First-principles data

crystal; symmetry; method; result
Ba2AlSn2; C2/m; r2SCAN; "average Bader charge of Ba 1.22 e; average Bader charge of Al 0.74 e; average Bader charge of Sn -1.59 e"
Zr2TiNi3PdAs4; Pm; r2SCAN; "average Bader charge of Zr 1.62 e; average Bader charge of Ti 1.43 e; average Bader charge of Ni -0.17 e; average Bader charge of Pd -0.48 e; average Bader charge of As -0.92 e"
BiCuGe2S6; C2/c; r2SCAN; "average Bader charge of Bi 1.43 e; average Bader charge of Cu 0.57 e; average Bader charge of Ge 1.40 e; average Bader charge of S -0.80 e"
MoNi2Ir; I-4m2; r2SCAN; "average Bader charge of Mo 0.97 e; average Bader charge of Ni -0.07 e; average Bader charge of Ir -0.84 e"
Cs2SnAs2Se9; P21; r2SCAN+rVV10; "average Bader charge of Cs 0.81 e; average Bader charge of Sn 1.31 e; average Bader charge of As 0.49 e; average Bader charge of Se -0.43 e"
Ti6IrSn; Pm-3; r2SCAN; "average Bader charge of Ti 0.79 e; average Bader charge of Ir -3.02 e; average Bader charge of Sn -1.72 e"
AlTi7N8; Fm-3m; r2SCAN; "average Bader charge of Al 2.54 e; average Bader charge of Ti 1.83 e; average Bader charge of N -1.92 e"
YNiGa2; Cmcm; r2SCAN; "average Bader charge of Y 1.63 e; average Bader charge of Ni -0.88 e; average Bader charge of Ga -0.38 e"
Sr2PdAg3; Pmm2; r2SCAN; "average Bader charge of Sr 1.40 e; average Bader charge of Pd -0.96 e; average Bader charge of Ag -0.62 e"
AgAlSeS; I212121; r2SCAN; "average Bader charge of Ag 0.40 e; average Bader charge of Al 2.29 e; average Bader charge of Se -1.30 e; average Bader charge of S -1.40 e"
Y3Mg; P4/mmm; r2SCAN; "average Bader charge of Y 0.36 e; average Bader charge of Mg -1.01 e"
BaIn3Ge; I4mm; r2SCAN; "average Bader charge of Ba 1.28 e; average Bader charge of In -0.18 e; average Bader charge of Ge -0.74 e"
Li4FeO(PO4)2; C2/m; r2SCAN+U; "average Bader charge of Li 0.91 e; average Bader charge of Fe 2.04 e; average Bader charge of P 3.87 e; average Bader charge of O -1.49 e"
Ni3Zn4; R-3m; r2SCAN; "average Bader charge of Ni -0.30 e; average Bader charge of Zn 0.23 e"
BaEuPBr; R3m; r2SCAN+rVV10; "average Bader charge of Ba 1.33 e; average Bader charge of Eu 1.42 e; average Bader charge of P -1.89 e; average Bader charge of Br -0.86 e"
La4CoPd3; Pmm2; r2SCAN; "average Bader charge of La 1.28 e; average Bader charge of Co -1.12 e; average Bader charge of Pd -1.34 e"
La4RuN; C2/m; r2SCAN+rVV10; "average Bader charge of La 0.90 e; average Bader charge of Ru -1.83 e; average Bader charge of N -1.79 e"
La3GaN; Imma; r2SCAN+rVV10; "average Bader charge of La 1.25 e; average Bader charge of Ga -1.89 e; average Bader charge of N -1.85 e"
TiNb10; C2/m; r2SCAN; "average Bader charge of Ti 0.94 e; average Bader charge of Nb -0.09 e"
Sc6IrZn5; Cmmm; r2SCAN; "average Bader charge of Sc 1.49 e; average Bader charge of Ir -2.56 e; average Bader charge of Zn -1.27 e"
Ca2Ni16Zn; R3m; r2SCAN; "average Bader charge of Ca 1.37 e; average Bader charge of Ni -0.19 e; average Bader charge of Zn 0.32 e"
Ho2Ni2Pb; Cmmm; r2SCAN; "average Bader charge of Ho 1.48 e; average Bader charge of Ni -0.98 e; average Bader charge of Pb -1.00 e"
FeNiPtCu; I-4m2; r2SCAN; "average Bader charge of Fe 0.74 e; average Bader charge of Ni 0.05 e; average Bader charge of Pt -0.93 e; average Bader charge of Cu 0.13 e"
Y2CoIrSi4; Amm2; r2SCAN; "average Bader charge of Y 1.73 e; average Bader charge of Co -1.06 e; average Bader charge of Ir -2.49 e; average Bader charge of Si 0.02 e"